Simulation summary

| formula | symmetry | method | calculated VBM–CBM gap [eV] |
|---|---|---|---|
| LiBaSb | P63/mmc | GGA-PBEsol | 0.57 |
| CsLuO2 | P63/mmc | rMS-RPBEl | 2.86 |